Calculated properties

| Compound | Case | Theory | Remark | Result |
|---|---|---|---|---|
| a-SiO2 surface at a coverage of 4.1 OH/nm² | band of the torsion of OH bonded to Si (mixed with the rock of CH2 bonded to C and N; the higher in wavenumber of 2 such; one mode per cell) at the reacting site after the step O-H* + SiMe3(NC4H8) → O-SiMe2(NC4H8)* + CH4, 1.5 nm² supercell | rev-vdW-DF2 | not checked against measurements; one small patch, and a learned potential made the glass; the product may have lower forms | infrared intensity (per cell, field normal to the surface) 0.0 km/mol |
| hydroxylated (-111) surface of monoclinic HfO2 with 2.3 terminal OH/nm² and 2.3 bridging OH/nm² | band of the bend of OH bonded to two Hf (the 4th highest in wavenumber of 4 such; one mode per cell) at the reacting site after the step O-H* + Si(nPr)Cl3 → O-Si(nPr)Cl2* + HCl, 1.3 nm² supercell | DFT (PBEsol) | not checked against measurements; the product may have lower forms | infrared intensity (per cell, field normal to the surface) 3.8 km/mol |
| amorphous InGaZnO4 with 6.9 OH per nm² | band of the Ga-O stretch of OH bonded to Ga (one mode per cell) at the reacting site before the step O-H* + SiH3(NiPr2) → O-SiH3* + HNiPr2, 1.2 nm² cell | r²SCAN+rVV10 | not checked against measurements; one small patch, and a learned potential made the glass | infrared intensity (per cell, field normal to the surface) 19 km/mol |
| bare Mo(110) | band of the symmetric Mo-C stretch of CH2 bonded to C and three Mo (mixed with the skeletal bend at CH2 bonded to C and three Mo; skeletal bend at Mo bonded to C and 10 Mo; one mode per cell) at the reacting site before the step Et* → CH2=CH2* + H* (earlier: Et is adsorbed alone), 1.1 nm² cell | r²SCAN+rVV10 | not checked against measurements | infrared intensity (per cell, field normal to the surface) 0.0 km/mol |
| β-Si3N4(0001) covered with NH2 (6.0 nm⁻²) and NH (6.0 nm⁻²) | band of the rock of NH2 bonded to Si (the highest in wavenumber of 3 such; one mode per cell) at the reacting site before the step N-H* + N-Hf(NH2)3* → (N)2Hf(NH2)2* + NH3 (earlier: HfCl4 binds at N-H and loses Cl as HCl, then NH3 replaces the grafted group's Cl with NH2, releasing HCl (three times)), 1.5 nm² supercell | DFT (PBEsol) | not checked against measurements; rough, from few k-points | infrared intensity (per cell, summed over both in-plane directions) 120 km/mol |
| otherwise uncovered (001) face of silicon in its 2×1 reconstruction | band of the symmetric Ge-Si stretch of SiH2 bonded to two Ge (one mode per cell) at the reacting site before the step SiH2* → SiH* + H* (bridging neighbouring atoms of two dimers in one row (Ge and Ge)), 2.4 nm² supercell | rev-vdW-DF2 | not checked against measurements; less sure, as it couples to atoms that were held | infrared intensity (per cell, field normal to the surface) 0.2 km/mol |
| Ge(001)-2×1 with adsorbed Cl on all spectator sites | band of the rock of SiH3 bonded to Ge (2 modes per cell) at the reacting site after the step SiH4(g) → SiH3* + H* (at the two atoms of one dimer (bare Ge and bare Ge)), 2.6 nm² supercell | rev-vdW-DF2 | not checked against measurements; the product may have lower forms | infrared intensity (per cell, field normal to the surface) 0.8 km/mol |
| Ir(111) covered by a quarter monolayer of fcc-hollow O in a (2×2) structure | band of the wag of CH2 bonded to two C (2 modes per cell) at the reacting site after the step Ru(EtCp)2 → C14H17Ru* + H* (Ru(EtCp)2 dissociates at a C-H bond of an ethyl's CH3), 1.0 nm² supercell | r²SCAN+rVV10 | not checked against measurements; the product may have lower forms | infrared intensity (per cell, field normal to the surface) 0.3 km/mol |